Calculations on a substitutionally disordered alloy of Sc₂S₁.₅Se₁.₅ [Fddd, orthorhombic] with r2SCAN yield a formation energy of -2.08 eV/atom.
With r2SCAN+rVV10, we obtain for UGa₂NaBr₈ [P2/m, monoclinic] a formation energy of -1.15 eV/atom.
Calculations on CaBi2O4 [C2/c] with r2SCAN yield a formation energy of -1.88 eV/atom.
With r2SCAN+U, we obtain for CoAgPO₄ [P1̄, triclinic] a formation energy of -1.77 eV/atom.